DFT results

- C2HO2Br3 [C2/c, #15]: r2SCAN+rVV10 shifted to the HSE06 gap refractive index at 589 nm (along b) 1.79, refractive index at 589 nm (at 5° from c) 1.79, refractive index at 589 nm (nearly perpendicular to the bc plane) 1.91
- Nb2TeO8 [C2/m, #12]: r2SCAN shifted to the HSE06 gap refractive index at 589 nm (at 34° from a) 1.97, refractive index at 589 nm (along b) 2.01, refractive index at 589 nm (at 41° from c) 2.12
- Dy2Co(SO4)2(TeO3)2 [P-1, #2]: r2SCAN+U shifted to the HSE06 gap refractive index at 589 nm (at 30° from c) 1.79, refractive index at 589 nm (at 54° from b) 1.86, refractive index at 589 nm (at 22° from a) 1.88
- AuPO4 [I-4]: r2SCAN shifted to the HSE06 gap refractive index at 589 nm (across c) 2.30, refractive index at 589 nm (along c) 1.83
- Nb2Ir2GaSb [I-42d]: r2SCAN shifted to the HSE06 gap refractive index at 589 nm (across c) 5.86, refractive index at 589 nm (along c) 5.69
- C9H19O4PSi [P2_1, #4]: r2SCAN+rVV10 shifted to the HSE06 gap refractive index at 589 nm (nearly perpendicular to the bc plane) 1.57, refractive index at 589 nm (along b) 1.57, refractive index at 589 nm (at 3° from c) 1.70
- Zn3AsICl2 [Pm, #6]: r2SCAN+rVV10 shifted to the HSE06 gap refractive index at 589 nm (at 20° from a) 2.20, refractive index at 589 nm (at 15° from c) 2.33, refractive index at 589 nm (along b) 2.38
- calcium magnesium neptunium oxide CaMgNp2O8 [Cmmm, #65]: r2SCAN shifted to the HSE06 gap refractive index at 589 nm (along a) 2.19, refractive index at 589 nm (along b) 1.92, refractive index at 589 nm (along c) 2.31
- C6H10N6O4 [P-1, #2]: r2SCAN+rVV10 shifted to the HSE06 gap refractive index at 589 nm (at 35° from b) 1.46, refractive index at 589 nm (at 50° from c) 1.83, refractive index at 589 nm (at 44° from c) 1.88
- radium platinum oxide Ra2Pt3O8 [C2/m, #12]: r2SCAN shifted to the HSE06 gap refractive index at 589 nm (nearly perpendicular to the bc plane) 2.24, refractive index at 589 nm (along b) 2.42, refractive index at 589 nm (at 9° from c) 2.46
- LiCeF4 [I41/a]: r2SCAN+U shifted to the HSE06 gap refractive index at 589 nm (across c) 1.48, refractive index at 589 nm (along c) 1.51
- manganese niobium telluride Mn2NbTe3 [P2_1/m, #11]: r2SCAN+rVV10 shifted to the HSE06 gap refractive index at 589 nm (at 20° from a) 3.34, refractive index at 589 nm (along b) 3.75, refractive index at 589 nm (at 35° from c) 4.89